Simulation summary

Task: estimate the r2SCAN result for a Zn atom (bonded to 4 O; 2.58 Å from the defect) at an O vacancy holding two H (charge +2; as one H on metal and a hydroxyl; the missing O was bonded to 4 In; nearest metals In at 2.0 Å, In at 2.1 Å, In at 2.4 Å, In at 2.6 Å and In at 3.5 Å) in amorphous In-Zn oxide (In:Zn = 1:1) (remark: such values missed their lab check; a learned potential made the glass).
Answer: electric quadrupole interaction constant C_Q(⁶⁷Zn) -21.6 MHz and ηQ 0.78

Task: estimate the HSE06 + Boltzmann transport with a constant relaxation time result for Mo3S3Br (space group R-3) (r2SCAN structure) (remark: the same calculation in r2SCAN missed its lab check on Hall coefficients for a constant mean free path; a component's sign depends on the scattering that is assumed).
Answer: normal Hall coefficient at 295 K (low field along a, negative for n-type conduction) 6.79 ×10⁻¹⁰ m³/C, weak-field ordinary Hall constant at 295 K for a c-axis field (positive if hole-like) 8.27 ×10⁻¹⁰ m³/C and ordinary ⟨RH⟩ (295 K, B → 0, orientation average) 7.29 ×10⁻¹⁰ m³/C

Q: What does HSE06-D3(BJ)//r2SCAN+rVV10 give for the reaction [C5H9O2]* + Hf(NMe2)4 → NMe2* + [C5H9O2]Hf(NMe2)3* (Hf(NMe2)4 = tetrakis(dimethylamido)hafnium) at a full inhibitor layer of pivalic acid (bound by tBuCOOH + OH* → C5H9O2* + H2O; 3.3 per nm²) on amorphous HfO2 with 6.7 OH per nm² (1.19 nm² cell) (remark: not checked against measurements; a higher saddle may lie on the way; an unconfirmed saddle; one patch of a glass that a learned potential made)?
A: The apparent barrier (transition state vs. separated reactants) is 1.29 eV and the activation energy Ea referenced to the adsorbed state is 1.95 eV.

Task: estimate the RPBE result for B2H6 adsorbed on the clean NiSi(010) surface, indexed in the Pnma setting with b shortest (coverage 0.89 per nm², intact) (remark: the thin slab distorts; the surface is metastable, as it has a lower form; at best metastable, as a reacted form is lower in r2SCAN+rVV10; a bond of the surface opens).
Answer: minimum H-Ni distance between adsorbate H and surface Ni 1.63 Å

Q: What does LAK give for Au5Sn (space group R32) (r2SCAN structure)?
A: The average Fermi velocity is 11.6 ×10⁵ m/s.

Q: What does r2SCAN give for Al2O3 (space group R-3c) (corundum-type structure, in shear on (0001) along [2-1-10], other stresses relaxed)?
A: The ε⊥ (normal to the slip plane) at shear strain γ = 1.4% is 0.0 %, the ε⊥ (normal to the slip plane) at shear strain γ = 3.5% is 0.1 %, the ε⊥ (normal to the slip plane) at shear strain γ = 7% is 0.3 %, the ε⊥ (normal to the slip plane) at shear strain γ = 10.5% is 0.7 %, the ε⊥ (normal to the slip plane) at shear strain γ = 14% is 1.2 % and the ε⊥ (normal to the slip plane) at shear strain γ = 17.5% is 2.0 %.

Q: What does HSE06 give for interstitial Mn in diamond cubic Si (space group Fd-3m) (net spin 4 μB at charge +1 and 3 μB at charge 0)?
A: The mass-weighted structural difference ΔQ = (Σ mi ΔR_i²)^½ between charge states +1 and 0 is 1.04 amu^½ Å and the max. atomic displacement, +1/0 is 0.07 Å.

Q: What does scalar-relativistic Hartree-Fock give for the Si + Re system (two neutral atoms in free space) (lowest electronic state found, head-on collision, by centre-of-mass energy) (remark: not checked against measurements; lacks spin-orbit coupling, which matters here)?
A: The internuclear separation at closest approach for E = 1 eV is 1.915 Å, the internuclear separation at closest approach for E = 3 eV is 1.803 Å, the internuclear separation at closest approach for E = 10 eV is 1.578 Å, the internuclear separation at closest approach for E = 30 eV is 1.330 Å, the internuclear separation at closest approach for E = 100 eV is 1.046 Å and the internuclear separation at closest approach for E = 300 eV is 0.802 Å.

Task: estimate the rev-vdW-DF2 result for SiBr2Cl adsorbed on the Si-terminated Mo5Si3(110) surface.
Answer: sum of net atomic Bader charges over the adsorbate -0.41 e, work function shift on adsorption at 1 adsorbate per 1.01 nm² 0.33 eV and highest harmonic vibrational frequency of the adsorbate 404 cm⁻¹

Q: What does PBEsol (partly with r2SCAN force constants) + T-matrix and Boltzmann transport give for an oxygen atom occupying a phosphorus lattice site in zinc-blende InP (charge +1, no free-carrier scattering, 1e20 defects/cm³) (remark: the same calculation in r2SCAN missed its lab check on dopants that give free carriers; the change in the bonds probably reaches beyond the atoms calculated)?
A: The lattice thermal conductivity at 300 K with defect scattering from the mass difference only is 49.2 W/m·K.

Q: What does LDA give for Pca2₁ Hf0.5Zr0.5O2 with 3.12% Mg on cation sites, compensated by vacancies on 1.56% of O sites ((111) film at +1% biaxial strain, one quasi-random Zr16Hf15MgO63 cell, uniform polarization reversal with oxygen crossing the cation planes, through Pbcm) (remark: the same calculation in r2SCAN+rVV10 missed its lab check; real films switch at far lower fields)?
A: The ideal coercive field from the steepest point of the switching energy profile, forward is 18.2 MV/cm and the backward-switching intrinsic Ec, from the steepest gradient of the energy–polarization path is 17.0 MV/cm.

Task: estimate the PBE0-D3(BJ) result for gaseous SiF3(NCO).
Answer: electric dipole moment 0.21 D, HOMO energy, E_HOMO -9.92 eV, calculated E_LUMO − E_HOMO 9.40 eV, ZPVE 62.6 kJ/mol, molar entropy under standard conditions of pressure, 298 K 358 J/(mol K) and harmonic frequency of the strongest IR band 2439 cm⁻¹

Task: estimate the HSE06 result for interstitial H near the Al2O3/Al0.25Ga0.75N(0001) interface (3.8 Å into the amorphous Al2O3 from interface 1, the Ga face, (0001), of Al0.25Ga0.75N against Al2O3, bonded to 1 O at charge +1, bonded to 2 Al at charge -1) (remark: one site in one model; its depth differs with its charge; this method missed its lab check; includes rebonding).
Answer: mass-weighted atomic displacement on charge capture or emission, ΔQ (+1/-1) 8.0 amu^½ Å

Task: estimate the PBEsol result for CaPdIn4 (space group Cmcm) (r2SCAN structure, axes a < c < b).
Answer: G/A (ballistic) across (111) 0.505 ×10¹⁵ S/m²

Q: What does r2SCAN-D4//ωB97X-D3(BJ) give for the gas-phase ion-pair formation e⁻ + SiF4(PMe3) → SiF4⁻ + PMe3⁺ + e⁻ (remark: not checked against measurements)?
A: The minimum energy thermochemically required for the reaction at 0 K is 8.01 eV.

Task: estimate the PBE0-D3(BJ) on r2SCAN+rVV10 geometries result for the reaction Si-OH + H2 → Si-H + H2O of one molecule with one Si-OH bond in amorphous SiO2 with one OH group per six Si atoms (Si36O75H6 model) (at one 1.62 Å bond picked as typical, with the attacked Si bonded to 4 O, and the leaving O to 1 H and 1 Si at an angle of 116° to the bond) (remark: the glass is a bond-switching model).
Answer: calculated supercell bandgap at the Γ point prior to insertion of the molecule 8.18 eV, calculated supercell band gap at Γ with the unreacted molecule nearby 8.16 eV, calculated Eg (Γ point, TS) 7.61 eV and calculated Eg (supercell, Γ, product state) 8.35 eV

Q: What does ωB97M-V/SMD//B3LYP-D4 with no outer waters give for [Fe(C2H5NO2)(OH)(H2O)4]²⁺(aq) (octahedral, sextet, ligand bound by 1 carboxyl O, protonated at amine N; ligand, in any protonation state: glycinate)?
A: The orbital energy of the HOMO is -10.878 eV, the lowest unoccupied molecular orbital (LUMO) energy (state may be diffuse) is -1.366 eV, the continuum solvation free energy ΔG_solv is -926.6 kJ/mol and the dipole moment relative to the centre of mass is 17.94 D.

Q: What does r2SCAN + T-matrix and Boltzmann transport give for a zinc atom occupying a gallium lattice site in monoclinic Ga2O3 (tetrahedral Ga site, charge -1, no free-carrier scattering, 1e20 defects/cm³, averaged over directions) (remark: this method missed its lab check on dopants that give free carriers)?
A: The lattice thermal conductivity at 300 K with defect scattering from the mass difference only is 18.7 W/m·K.

Task: estimate the rev-vdW-DF2 on r2SCAN+rVV10 geometries result for one Co atom on free-standing monolayer 1H-WS2 with two S vacancies, one in each face and as close as they can be (remark: not checked against measurements).
Answer: barrier to cross the sheet from its landing position 2.30 eV

Q: What does HSE06 on r2SCAN+rVV10 geometries give for t-ZrO2 (space group P42/nmc) co-doped with 3.12% Y and 3.12% Ga on cation sites plus 1.56% compensating V_O per O site (stress-free, one quasi-random Zr30YGaO63 cell) (remark: not checked against measurements)?
A: The calculated energy band gap (counting any defect levels) is 5.65 eV.

Task: estimate the r2SCAN-D4//ωB97X-D3(BJ) result for gaseous Al(C5Me5)Me (name: methyl(pentamethylcyclopentadienyl)aluminium) (remark: not checked against measurements).
Answer: ionization energy without geometry relaxation 5.61 eV, adiabatic IE 4.68 eV, vertical electron affinity EA_v 0.15 eV, adiabatic electron affinity (anion optimises to a rearranged structure) 0.65 eV and vertical detachment energy of the rearranged anion 1.64 eV

Q: What does transition-state theory on optB88-vdW//r2SCAN+rVV10 give for the reaction [C8H17S]* + HfCp(NMe2)3 → NMe2* + [C8H17S]Hf(C5H5)(NMe2)2 (HfCp(NMe2)3 = (cyclopentadienyl)tris(dimethylamido)hafnium) at a full inhibitor layer of 1-octanethiol (bound by OctSH → C8H17S* + ½ H2; 6.1 per nm²), less one molecule per cell, on clean Cu(111) (1.48 nm² cell, gas at 10 Pa) (remark: not checked against measurements; a lower path may exist; from a constrained structure, not a true saddle; with estimated vibrations)?
A: The common logarithm of the forward reaction rate coefficient (per second, from the adsorbed state) at 250 °C is -49.5.

Q: What does transition-state theory with Eckart tunneling on ωB97M-V//ωB97X-D3(BJ) give for the gas-phase abstraction SiH2Cl2 + SiH3 → SiH2Cl + SiH3Cl?
A: The log10 per-collision reaction probability (HPL, 100 °C) is -14.6, the log10 per-collision reaction probability (HPL, 200 °C) is -12.3, the log10 per-collision reaction probability (HPL, 300 °C) is -10.9 and the log10 per-collision reaction probability (HPL, 400 °C) is -9.8.

Task: estimate the r2SCAN+rVV10 result for atomic N adsorbed on fluorinated rutile TiO2(110), with 5.2 terminal F and 5.2 bridging F per nm² (coverage 0.87 per nm²) (remark: the surface is metastable, as it has a lower form).
Answer: E_def,surf 1.27 eV, interaction energy of the deformed adsorbate and surface -1.60 eV, E_ads,nl (nonlocal dispersion part of the adsorption energy) -0.13 eV, zero-point energy change upon adsorption (ΔZPE) 0.10 eV and highest harmonic wavenumber of the adsorbate 960 cm⁻¹

Q: What does ωB97M-V//ωB97X-D3(BJ) give for the dissociation of NbOF⁻ into NbF⁻ and O in the gas phase (remark: not checked against measurements; a ground state's spin is unsure)?
A: The fragmentation energy at 0 K is 7.83 eV.

Q: What does HSE06 on r2SCAN geometries give for a Ga atom (neighbours O at 1.82, 1.83, 1.83 and 1.90 Å; nearest metal Zn at 2.97 Å; 4.44 Å from the defect) at an O vacancy (charge +1; the missing O was bonded to 1 In and 3 Zn; nearest metals In at 1.6 Å, Zn at 1.9 Å, Zn at 2.3 Å, Zn at 2.4 Å and Ga at 3.6 Å) in InGaZnO4 (amorphous, quench rate = 270 K/ps) (remark: a learned potential made the glass; this form is never the stable one in HSE06)?
A: The s-channel spin population in the atom's projector augmented-wave sphere is 0.004 electrons, the p spin population ρp inside the atom's PAW sphere is 0.007 electrons and the local d spin magnetization in the PAW sphere is 0.001 electrons.

Task: estimate the DD-r2SCAN result for Se on N's site in wurtzite AlN (space group P63mc) (in its lowest form at each charge) (remark: not checked against measurements).
Answer: relaxation volume of the defect with charge 0 17.8 Å3, dE_f/dε for biaxial strain in the (001) plane, tension positive, q = 0 -328 meV/%, lowest slope of formation energy vs. tensile strain among defect orientations, uniaxial stress along [100], charge 0 -123 meV/% and strain derivative of the defect formation energy for uniaxial stress along [100] (tensile strain positive), charge state 0, maximum over defect orientations -105 meV/%

Task: estimate the rev-vdW-DF2 result for the CO adlayer on the N-terminated ε-TaN(10-11) surface (1.12 nm² cell).
Answer: work function for an areal density of 14.3 adsorbates per nm² 6.38 eV and mean Bader charge per adsorbate at 14.3 per nm² -0.17 e

Q: What does PBEsol give for the band of the Si-I stretch of I bonded to Si (mixed with the skeletal bend at SiH2 bonded to I and O; one mode per cell) at the reacting site after the step O-H* + SiH2I2 → O-SiH2I* + HI on OH-terminated α-cristobalite SiO2(101) with 4.9 single Si-OH groups per nm² (1.6 nm² cell) (remark: not checked against measurements; the product may have lower forms; less sure, as it couples to atoms that were held; rough, from few k-points)?
A: The total in-plane IR intensity per cell (both components added) is 81 km/mol.

Task: estimate the harmonic transition-state theory on rev-vdW-DF2 result for the surface reaction Mo(PF3)6_ads → Mo(PF3)5_ads + PF3_ads over Mo(110) (remark: this method missed its lab check on barriers; only an estimate, as no saddle converged; a reactant or product has no intact minimum; further bonds break past the saddle).
Answer: log10 of the forward rate coefficient in s⁻¹ at 200 °C 1.8, log10 of the forward rate coefficient in s⁻¹ at 300 °C 3.6, log10 of the forward rate coefficient in s⁻¹ at 400 °C 4.9 and log10 of the reaction probability per gas-surface collision at 300 °C -11.3

Q: What does harmonic transition-state theory on optB88-vdW//rev-vdW-DF2 give for the reaction Ni(tmeda)Cl* + AlH(CH3)2Cl* → Ni(tmeda)(CH3)Cl* + AlH(CH3)Cl* on Al/Ni-terminated NiAl(110) (tmeda: tetramethylethylenediamine) (remark: the same calculation in rev-vdW-DF2 missed its lab check on barriers; only an estimate, as no saddle converged; further bonds break past the saddle)?
A: The log10(kf/s⁻¹) at 200 °C, per site at unit coverages is -2.3, the log10(kf/s⁻¹) at 300 °C, per site at unit coverages is 0.3 and the log10(kf/s⁻¹) at 400 °C, per site at unit coverages is 2.2.

Task: estimate the ωB97M-V//ωB97X-D3(BJ) result for the gas-phase dissociative electron attachment e⁻ + Ti(NMe2)2(OH)2 → Ti(NMe2)2(OH) + OH⁻ (remark: not checked against measurements).
Answer: minimum energy thermochemically required for the reaction at 0 K 2.97 eV